We ran hybrid DFT (HSE06) on the Li–Li complex (Li_Al–Li_Al) in AlN (charge -1, spin 1/2, about C1 symmetry, nucleus: N with 1 N at 1.40 Å, 2 Al at 1.93 to 1.94 Å and 1 Li at 2.03 Å, 1.4 Å from the atom with the most spin) (remark: the ground state is unsure) and found that its ¹⁴N principal hyperfine coupling constant (smallest in magnitude) is -4.06 MHz, its principal component of A(¹⁴N) with the second-largest magnitude is -4.58 MHz, its ¹⁴N hyperfine A-tensor eigenvalue with the largest absolute value is 55.2 MHz and its core polarisation term of the ¹⁴N isotropic HFCC is -19.3 MHz.

We ran PBEsol on HSE06 geometries on the C–C complex (C_O–C_O) in ZrHfO4 (space group Pc, no. 7) (polar orthorhombic phase, Hf and Zr in alternate (001) planes, charge +1, spin 1/2, on the O site with 2 Hf and 2 Zr at a mean 2.19 Å and the O site with 2 Hf and 2 Zr at a mean 2.19 Å, about C1 symmetry, nucleus: Zr with 6 O at 1.97 to 2.43 Å and 2 C at 2.28 to 2.32 Å, 2.28 Å from the atom with the most spin) (remark: not checked against measurements; this charge is never the stable one) and found that its quadrupole interaction constant eQV_zz/h for zirconium-91 is 69.0 MHz.